{"formula": "potassium palladium nickel hydride (K2PdNiH6)", "sg": "P-3m1, No. 164", "xc": "DFT (PBEsol)", "bulk modulus [GPa]": 30}